Calculated properties

Cl-covered Si(110), reaction GeCl2(g) + Cl* → GeCl3* (insertion in a surface bond) at a surface Si atom, 1.25 nm² cell by HSE06-D3(BJ)//r2SCAN+rVV10 with a CCSD(T) cluster correction (remark: not checked against measurements; includes the strain of a crowded layer) → Ea (relative to the adsorbed state) 2.22 eV, transition-state energy relative to the separated reactants 1.79 eV, energy barrier of the reverse step 1.40 eV, overall kinetic barrier (largest cumulative energy climb between any state and a later one) 2.22 eV
Si dangling bond (three O back bonds) near the SiO₂/Si(001) interface (model 2), 2.6 Å into the amorphous SiO2 from interface 1, total charge 0, reaction: Si• + H2O → Si-OH + H by RPBE + transition-state theory with a kT/h prefactor (remark: one path at one site in one model; not checked against measurements) → log10 of the forward rate constant (s⁻¹) from the ZPE-corrected barrier at 125 °C 1.6, log10 of the forward rate constant (s⁻¹) from the ZPE-corrected barrier at 400 °C 6.5, common logarithm of the zero-point-corrected back-reaction rate in s⁻¹ at 125 °C -2.1, common logarithm of the zero-point-corrected back-reaction rate in s⁻¹ at 400 °C 4.3
low-density a-InGaZnO₄ (ρ = 4.75 g/cm³), Ga atom (bonded to 4 O at 1.82 to 1.87 Å), defect-free quenched configuration #4 by r2SCAN meta-GGA (remark: such values missed their lab check; a learned potential made the glass) → ⁷¹Ga NMR quadrupolar coupling parameter C_Q 10.3 MHz, asymmetry ηQ of the quadrupole coupling tensor 0.27
Ba⁺ production in the gas phase through e⁻ + BaS → Ba⁺ + S + 2e⁻ by PBE0-D3(BJ)//ωB97X-D3(BJ) (remark: not checked against measurements) → 0 K thermochemical threshold energy 9.74 eV
reaction SiCH2CHCH2* → CH2CHCH2* + Si* on Si-terminated IrSi(011) (axes b < a < c) by rev-vdW-DF2 (remark: this method missed its lab check; only an estimate, as no saddle converged) → transition-state energy relative to the adsorbed reactant 0.42 eV
Ag_Sc substitution at the Σ5 (210)[001] STGB in Cu3Au-type Al₃Sc, solute coverage of 0.89 nm⁻² by LAK + Landauer transport (remark: the same calculation in r2SCAN missed its lab check on pure metals' clean boundaries; may not be converged) → impurity-induced excess boundary resistance (resistance × area) 0.21 fΩ m², area-normalized resistance 1.77 fΩ m², ⟨R⟩, average electron reflection probability 50.5 %, Landauer G/A 0.2845 ×10¹⁵ S/m²
MoSi₂ (#139), free-standing (101) slab, 0.59 nm thick,, atomic layers: 6, termination: Si on Mo (both surfaces), as-cut outer layer spacing: 0.99 Å, adsorbate: Cl (ordered, top surface), coverage: 7.4 atoms/nm², temperature: 300 K, current direction: [010] by PBEsol on rescaled r2SCAN geometries (remark: not checked against measurements; the adsorbed atoms are so close that they probably repel and overlap) → G_ball/W (ΔEF = -0.2 eV) 3.22 G₀/nm, G_ball/W (ΔEF = -0.1 eV) 3.18 G₀/nm, G_ball/W (ΔEF = +0.1 eV) 3.11 G₀/nm, G_ball/W (ΔEF = +0.2 eV) 3.31 G₀/nm
Ga dangling bond (backed by three N) with added H near the interface of SiO2 on the polar faces of Al0.25Ga0.75N, in the Al₀.₂₅Ga₀.₇₅N layer, 0.5 Å from its metal-polar (0001) boundary with SiO₂ (interface 1) by r2SCAN meta-GGA (remark: one site in one model; shallow levels aren't counted; a lower structure may be missing; the passivant doesn't stay bonded at the defect; the defect moves or rebonds away from this site) → stable defect charge at EF − EV = 0, with EV that of Al₀.₂₅Ga₀.₇₅N 2 e, favored charge state under n-type-limit conditions, EF = EC of Al₀.₂₅Ga₀.₇₅N 0.00 e
H_i defect in amorphous In-Zn oxide, cation ratio In:Zn = 1:2 by DD-PBE0 + transition-state theory with r2SCAN prefactors (remark: a learned potential made the glass; the activation energy is too high, to judge by measurements) → standard deviation over samples of Ea for defect diffusion, charge state +1, T from 100 to 400 °C 0.13 eV
SiHN(CH₃)₂(ads) → SiN(CH₃)₂(ads) + H(ads) on Ni-terminated δ-Ni₂Si(100) (axes b < a < c) by r2SCAN+rVV10//rev-vdW-DF2 (remark: not checked against measurements) → energy of reaction with all species adsorbed separately 0.28 eV
methylated a-SiO₂ representing SiOCH, with surface densities of 2.8 nm⁻² for Si-CH₃ and 1.4 nm⁻² for OH, reaction O-H* + Ta(NMe2)5 → O-Ta(NMe2)4* + HNMe2 (Ta(NMe2)5 = pentakis(dimethylamido)tantalum), A = 1.45 nm² per cell by r2SCAN+rVV10 (remark: not checked against measurements; one patch of a glass that a learned potential made; the slab may have a lower form) → energy of the adsorbed products relative to the separated reactants -1.71 eV, overall reaction energy, separated reactants to separated products -1.38 eV, product desorption energy 0.32 eV
amorphous multicomponent oxide with In, Ga and Zn cations in a mole ratio of 4:2:3, In atom (bonded to 5 O; 3.86 Å from the defect) at interstitial H (charge -1; as H on metal; nearest metals In at 1.8 Å, In at 2.2 Å, Zn at 2.4 Å, In at 2.5 Å and In at 3.1 Å) by r2SCAN meta-GGA (remark: not checked against measurements; a learned potential made the glass; usually not the lowest form at this charge; without the cell's charged background, about 0.2 eV higher per unit of positive charge; with the core hole its sign may differ) → ΔEB(In 1s, initial state) with respect to the pristine-film In average -0.23 eV, defect-induced initial-state shift in the In 1s binding energy of the same atom -0.19 eV
gas-phase dissociative ionization e⁻ + GaMe(NH2)2 → Ga(NH2)2 + CH3⁺ + 2 e⁻ by CCSD(T)//ωB97X-D3(BJ) (remark: not checked against measurements) → 0 K thermochemical threshold energy 13.20 eV
clean (0001) surface of ruthenium, reaction [C2H3O2]* + Hf(NMe2)4 → NMe2* + [C2H3O2]Hf(NMe2)3* (Hf(NMe2)4 = tetrakis(dimethylamido)hafnium) at a full inhibitor layer of acetic acid (bound by AcOH → C2H3O2* + ½ H2; 7.6 per nm²), less one molecule per cell,, 1.57 nm² slab cell, gas phase at 10 Pa by transition-state theory on r2SCAN+rVV10 (remark: not checked against measurements; with estimated vibrations) → log10(A / s⁻¹) for the reaction from the adsorbed state at 250 °C 8.6, base-10 logarithm of the unimolecular rate constant from the adsorbed state in s⁻¹ at 250 °C -8.3
argutite (GeO₂), pair made of an oxygen-site vacancy and fluorine at the oxygen position, most stable configuration of each charge state by DD-r2SCAN (remark: the supercell may bias an open shell's anisotropy; not checked against measurements) → lowest eigenvalue of the elastic dipole tensor in charge state 0 (positive for lattice expansion) 6.9 eV, intermediate eigenvalue of the elastic dipole tensor in charge state 0 (positive for lattice expansion) 15.3 eV, largest principal value of the elastic dipole tensor in charge state 0 (positive for lattice expansion) 16.7 eV
InAs (#216), intrinsic stacking fault (ISF) on (111) by HSE06 on r2SCAN geometries (remark: the cell has little or no gap) → planar fault energy 26.8 mJ/m²
4H-SiC (P63mc), P on C's site next to a vacancy of Si, on the hexagonal site of Si and the quasi-cubic site of C, net spin 1 μB at charge 0 and 0 μB at charge -1 by DD-r2SCAN (remark: the same atoms are lower as another defect; the spin is unsure; it has rearranged away from the named sites; such values missed their lab check) → vertical optical ionization energy, electron to the conduction band, initial charge state -1 2.11 eV, vertical transition energy for radiative hole capture, initial charge state -1 1.39 eV
gas-phase reaction Mo(MeCp)(CO)2(NO) + C6H5OH → Mo(OC6H5)(CO)2(NO) + MeCpH, second reactant: a molecular model of a phenolic hydroxyl; surface modeled: an oxidised carbon mask, or a resist; MeCpH: 1-methylcyclopentadiene by ωB97X-D3(BJ) → entropy of the singlet transition state relative to the separated reactants at 298 K and 1 bar -180.9 J/(mol K), ΔE_ZPE (singlet TS minus separated reactants) -12.9 kJ/mol
dissociation of adsorbed CO₂ into adsorbed CO and O on O-precovered Rh(111) (6.0 O atoms per nm²), in-plane cell area 1.01 nm² by optB88-vdW//rev-vdW-DF2 (remark: not checked against measurements) → energy of reaction with all species adsorbed separately -0.01 eV
F_i at the Σ9(221)[11̄0] STGB in NiAl (CsCl type), solute coverage of 1.35 nm⁻² by PBEsol + Landauer transport (remark: the same calculation in r2SCAN missed its lab check on pure metals' clean boundaries; a lower structure may exist; may not be converged) → impurity-induced excess boundary resistance (resistance × area) 0.11 fΩ m², area-normalized resistance 1.17 fΩ m², ⟨R⟩, average electron reflection probability 55.5 %, Landauer G/A 0.4740 ×10¹⁵ S/m²
gas-phase ion-pair formation e⁻ + Ru(EtCp)Et → Ru(EtCp)⁺ + C2H5⁻ + e⁻ by PBE0-D3(BJ)//ωB97X-D3(BJ) (remark: not checked against measurements) → 0 K thermochemical threshold energy 8.98 eV
coincidence interface of Si-terminated CoSi2(111) with Al-terminated α-Al2O3(0001), 7:4 lattice match, 19.1° rotation, strains of 4.5% and 4.5% in Al₂O₃ by r2SCAN meta-GGA (remark: not checked against measurements; an idealized interface; the partner is strained, as a thick film wouldn't be) → Wcl inside CoSi₂ (interfacial CoSi₂ layer stays attached) 3.19 J/m²
gaseous Cr(CO)4⁻, doublet, anion of: tetracarbonylchromium by ωB97X-D3(BJ) → Hirshfeld atomic charge of Cr 0.14 e, lowest CO ligand charge (Hirshfeld) -0.29 e, highest sum of the C and O Hirshfeld charges within one carbonyl ligand -0.28 e, integrated spin density on the Cr atom (Hirshfeld partitioning) 0.53, lowest Hirshfeld spin population among the carbonyl ligands -0.04, maximum net Hirshfeld spin population (α − β) on one metal-bound CO 0.25
tetragonal BaTiO₃, aluminum at the barium position by DD-RSH-CAM (remark: the perfect host is probably unstable at 0 K) → d_min(Al–O), q = +1 1.80 angstrom, Al dopant offset from the lattice site at q = +1 1.45 angstrom, d_min(Al–O), q = 0 1.79 angstrom, Al dopant offset from the lattice site at q = 0 1.44 angstrom
the reaction CH3C(CH2)N* → CH2C(CH2)N* + H* on Ni/Si-terminated NiSi(111) by RPBE//rev-vdW-DF2 (remark: not checked against measurements; the surface itself rearranges) → energy of reaction with all species adsorbed separately -0.22 eV
HfO2 (Pca21), N on O's site, charge +2, spin 1/2, on the O site with 3 Hf at a mean 2.10 Å, about C1 symmetry, nucleus: Hf with 6 O at 1.99 to 2.28 Å and 1 N at 2.10 Å, 2.1 Å from the atom with the most spin by HSE06 hybrid DFT (remark: the electron may be partly the host's own; the isotropic part lacks core polarization) → ¹⁷⁷Hf principal hyperfine coupling constant (smallest in magnitude) -11.4 MHz, ¹⁷⁷Hf principal hyperfine coupling constant (middle by magnitude) -16.9 MHz, largest-magnitude principal value of the ¹⁷⁷Hf hyperfine tensor -18.4 MHz
Sn on Ta's site in amorphous Ta4N5, mean over sites by r2SCAN meta-GGA (remark: a learned potential made the glass) → net atomic charge of Sn from Bader analysis 1.31 e, atomic volume of Sn from Bader analysis 15.8 Å³, magnetic moment per Sn atom 0.0 μ_B, first-neighbour distance of the Sn atom 2.09 angstrom
one Zr-for-Al substitution 2.3 Å deep in θ-CuAl₂(001) with Al termination by r2SCAN+rVV10 on rescaled rev-vdW-DF2 geometries (remark: the same calculation in rev-vdW-DF2 missed its lab check on pure metals) → substitution energy E_sub (Zr on the Al site, elemental solid reference states) -0.34 eV, segregation energy ΔE_seg referenced to a like site 4.7 Å beneath the surface (negative values favour this site) 0.28 eV
bare C54-phase TiSi₂(001), Mg atom (bonded to 7 C, and to 2 Si and Ti of the surface) of intact adsorbed MgCp2, at a coverage of 0.64/nm² by PBEsol ΔSCF on r2SCAN+rVV10 geometries (remark: its lab check passed, but had no case like this; the thin slab distorts; the surface is metastable, as it has a lower form; partly dissociated, with a bond stretched by over 18%; its calibration, in a metal, may not carry over) → Mg 2p3/2 BE (vs. EF, one-point calibration to experiment) 50.64 eV
zincblende Si₀.₅Ge₀.₅, germanium-site vacancy, an ordered alloy, charge -3, spin 1/2, about C2v symmetry, nucleus: Ge with 4 Si at 2.40 to 2.43 Å, 6.51 Å from the atom with the most spin, mean of 2 alike by HSE06 hybrid DFT (remark: a lower, rearranged state exists; the state is in doubt; the isotropic part lacks core polarization) → isotropic hyperfine coupling A_iso of the ⁷³Ge nucleus -4.96 MHz, ⁷³Ge anisotropic hf coupling A_aniso (A∥ = A_iso + 2A_aniso) -0.94 MHz
Al(C2H5) adsorbed on Al-terminated Al3Ti(110) by r2SCAN+rVV10//rev-vdW-DF2 (remark: the same calculation in rev-vdW-DF2 missed its lab check) → reaction energy of formation from solid aluminum, gaseous CH₄ and gaseous H₂ 0.84 eV
elementary step HCOOH* + * → COOH* + H* on Ir(211) by non-spin-polarized r2SCAN+rVV10//rev-vdW-DF2 in VASP (remark: the same calculation in rev-vdW-DF2 missed its lab check; these minima needn't be the lowest) → Ea,fwd (from the adjacent pre-TS minimum) 0.014 eV, reverse activation barrier from the local minimum immediately after the transition state 1.179 eV